DFT results

Y3Zn9Ge2 in Immm
functional: r2SCAN
imaginary dielectric function ε2 (interband only) at 3 eV: 15
imaginary dielectric function ε2 (interband only) at 5 eV: 8.1

ZrTiSn in P4/nmm
functional: r2SCAN
imaginary dielectric function ε2 (interband only) at 3 eV: 13
imaginary dielectric function ε2 (interband only) at 5 eV: 8.0

Rh2TaGe in Cmcm
functional: r2SCAN
imaginary dielectric function ε2 (interband only) at 0.5 eV: 29
imaginary dielectric function ε2 (interband only) at 0.75 eV: 25
imaginary dielectric function ε2 (interband only) at 1 eV: 23
imaginary dielectric function ε2 (interband only) at 1.25 eV: 23
imaginary dielectric function ε2 (interband only) at 1.5 eV: 20
imaginary dielectric function ε2 (interband only) at 2 eV: 21

Ag5PdTe6 in C2/m
functional: r2SCAN+rVV10
imaginary dielectric function ε2 (interband only) at 0.5 eV: 114
imaginary dielectric function ε2 (interband only) at 0.75 eV: 73
imaginary dielectric function ε2 (interband only) at 1 eV: 38
imaginary dielectric function ε2 (interband only) at 1.25 eV: 21
imaginary dielectric function ε2 (interband only) at 1.5 eV: 14
imaginary dielectric function ε2 (interband only) at 2 eV: 6.4

CaYIn6 in P4/mmm
functional: r2SCAN
imaginary dielectric function ε2 (interband only) at 0.5 eV: 44
imaginary dielectric function ε2 (interband only) at 0.75 eV: 61
imaginary dielectric function ε2 (interband only) at 1 eV: 51
imaginary dielectric function ε2 (interband only) at 1.25 eV: 48
imaginary dielectric function ε2 (interband only) at 1.5 eV: 43
imaginary dielectric function ε2 (interband only) at 2 eV: 21

TiNiSn (titanium nickel stannide) in Pnma
functional: r2SCAN
imaginary dielectric function ε2 (interband only) at 3 eV: 17
imaginary dielectric function ε2 (interband only) at 5 eV: 8.9

Zn2InGa9 in I41/amd
functional: r2SCAN
imaginary dielectric function ε2 (interband only) at 3 eV: 8.9
imaginary dielectric function ε2 (interband only) at 5 eV: 1.7

Sr3Ga8 in Immm
functional: r2SCAN
imaginary dielectric function ε2 (interband only) at 0.5 eV: 41
imaginary dielectric function ε2 (interband only) at 0.75 eV: 34
imaginary dielectric function ε2 (interband only) at 1 eV: 20
imaginary dielectric function ε2 (interband only) at 1.25 eV: 15
imaginary dielectric function ε2 (interband only) at 1.5 eV: 20
imaginary dielectric function ε2 (interband only) at 2 eV: 22

Ag4Au5In in P4/mmm
functional: r2SCAN
imaginary dielectric function ε2 (interband only) at 0.5 eV: 69
imaginary dielectric function ε2 (interband only) at 0.75 eV: 38
imaginary dielectric function ε2 (interband only) at 1 eV: 24
imaginary dielectric function ε2 (interband only) at 1.25 eV: 15
imaginary dielectric function ε2 (interband only) at 1.5 eV: 13
imaginary dielectric function ε2 (interband only) at 2 eV: 4.8

CaNiSn in C2/m
functional: r2SCAN
imaginary dielectric function ε2 (interband only) at 3 eV: 9.7
imaginary dielectric function ε2 (interband only) at 5 eV: 6.0

Mg7Ga5 in C2/m
functional: r2SCAN
imaginary dielectric function ε2 (interband only) at 3 eV: 6.2
imaginary dielectric function ε2 (interband only) at 5 eV: 1.3

LaPt4GaAl2 in R-3m
functional: r2SCAN
imaginary dielectric function ε2 (interband only) at 0.5 eV: 22
imaginary dielectric function ε2 (interband only) at 0.75 eV: 44
imaginary dielectric function ε2 (interband only) at 1 eV: 49
imaginary dielectric function ε2 (interband only) at 1.25 eV: 34
imaginary dielectric function ε2 (interband only) at 1.5 eV: 33
imaginary dielectric function ε2 (interband only) at 2 eV: 20

Y3Sb2S in Immm
functional: r2SCAN+rVV10
imaginary dielectric function ε2 (interband only) at 0.5 eV: 8.1
imaginary dielectric function ε2 (interband only) at 0.75 eV: 4.0
imaginary dielectric function ε2 (interband only) at 1 eV: 2.3
imaginary dielectric function ε2 (interband only) at 1.25 eV: 2.1
imaginary dielectric function ε2 (interband only) at 1.5 eV: 4.1
imaginary dielectric function ε2 (interband only) at 2 eV: 6.9

Y6CP2Se3 in C2/m
functional: r2SCAN
imaginary dielectric function ε2 (interband only) at 3 eV: 5.6
imaginary dielectric function ε2 (interband only) at 5 eV: 7.9

CaYMg2 in Fm-3m
functional: r2SCAN
imaginary dielectric function ε2 (interband only) at 0.5 eV: 46
imaginary dielectric function ε2 (interband only) at 0.75 eV: 32
imaginary dielectric function ε2 (interband only) at 1 eV: 21
imaginary dielectric function ε2 (interband only) at 1.25 eV: 13
imaginary dielectric function ε2 (interband only) at 1.5 eV: 15
imaginary dielectric function ε2 (interband only) at 2 eV: 9.9

ScNi4Ga8 in I4/mmm
functional: r2SCAN
imaginary dielectric function ε2 (interband only) at 3 eV: 16
imaginary dielectric function ε2 (interband only) at 5 eV: 13

ScZr4Ni5Sn5 in R3m
functional: r2SCAN
imaginary dielectric function ε2 (interband only) at 3 eV: 24
imaginary dielectric function ε2 (interband only) at 5 eV: 12

Hf2PdPt5 in Pbam
functional: r2SCAN
imaginary dielectric function ε2 (interband only) at 3 eV: 30
imaginary dielectric function ε2 (interband only) at 5 eV: 9.7

Sr5MgIn4 in P4/mmm
functional: r2SCAN
imaginary dielectric function ε2 (interband only) at 3 eV: 5.3
imaginary dielectric function ε2 (interband only) at 5 eV: 3.7

Rb2K3BaBr6 in C2/m
functional: r2SCAN+rVV10
imaginary dielectric function ε2 (interband only) at 3 eV: 0.13
imaginary dielectric function ε2 (interband only) at 5 eV: 0.04

WMo5Rh6 in Cmmm
functional: r2SCAN
imaginary dielectric function ε2 (interband only) at 0.5 eV: 23
imaginary dielectric function ε2 (interband only) at 0.75 eV: 28
imaginary dielectric function ε2 (interband only) at 1 eV: 38
imaginary dielectric function ε2 (interband only) at 1.25 eV: 49
imaginary dielectric function ε2 (interband only) at 1.5 eV: 54
imaginary dielectric function ε2 (interband only) at 2 eV: 41

La6Sn2NF in Fm-3m
functional: r2SCAN+rVV10
imaginary dielectric function ε2 (interband only) at 0.5 eV: 35
imaginary dielectric function ε2 (interband only) at 0.75 eV: 22
imaginary dielectric function ε2 (interband only) at 1 eV: 13
imaginary dielectric function ε2 (interband only) at 1.25 eV: 18
imaginary dielectric function ε2 (interband only) at 1.5 eV: 15
imaginary dielectric function ε2 (interband only) at 2 eV: 15

Mg4Pt15Sn in P4/mmm
functional: r2SCAN
imaginary dielectric function ε2 (interband only) at 3 eV: 13
imaginary dielectric function ε2 (interband only) at 5 eV: 6.1

CoIrP in F-43m
functional: r2SCAN
imaginary dielectric function ε2 (interband only) at 3 eV: 14
imaginary dielectric function ε2 (interband only) at 5 eV: 8.7

Nb2Fe3Sn in P63/mmc
functional: r2SCAN
imaginary dielectric function ε2 (interband only) at 0.5 eV: 102
imaginary dielectric function ε2 (interband only) at 0.75 eV: 61
imaginary dielectric function ε2 (interband only) at 1 eV: 41
imaginary dielectric function ε2 (interband only) at 1.25 eV: 33
imaginary dielectric function ε2 (interband only) at 1.5 eV: 29
imaginary dielectric function ε2 (interband only) at 2 eV: 23

La2Tc2Cl in P63/mmc
functional: r2SCAN+rVV10
imaginary dielectric function ε2 (interband only) at 3 eV: 19
imaginary dielectric function ε2 (interband only) at 5 eV: 8.2

MgZrAuIn in Pmmm
functional: r2SCAN
imaginary dielectric function ε2 (interband only) at 3 eV: 13
imaginary dielectric function ε2 (interband only) at 5 eV: 11

Mo6Cr7 in R-3m
functional: r2SCAN
imaginary dielectric function ε2 (interband only) at 3 eV: 28
imaginary dielectric function ε2 (interband only) at 5 eV: 14

Zr5TiIr6 in C2/m
functional: r2SCAN
imaginary dielectric function ε2 (interband only) at 0.5 eV: 56
imaginary dielectric function ε2 (interband only) at 0.75 eV: 44
imaginary dielectric function ε2 (interband only) at 1 eV: 29
imaginary dielectric function ε2 (interband only) at 1.25 eV: 25
imaginary dielectric function ε2 (interband only) at 1.5 eV: 24
imaginary dielectric function ε2 (interband only) at 2 eV: 23

MgZr7 in Fm-3m
functional: r2SCAN
imaginary dielectric function ε2 (interband only) at 3 eV: 16
imaginary dielectric function ε2 (interband only) at 5 eV: 6.6

In5Bi2 in C2/m
functional: r2SCAN+rVV10
imaginary dielectric function ε2 (interband only) at 3 eV: 10
imaginary dielectric function ε2 (interband only) at 5 eV: 3.0

Mn2PtZn in F-43m
functional: r2SCAN
imaginary dielectric function ε2 (interband only) at 0.5 eV: 42
imaginary dielectric function ε2 (interband only) at 0.75 eV: 25
imaginary dielectric function ε2 (interband only) at 1 eV: 12
imaginary dielectric function ε2 (interband only) at 1.25 eV: 12
imaginary dielectric function ε2 (interband only) at 1.5 eV: 15
imaginary dielectric function ε2 (interband only) at 2 eV: 13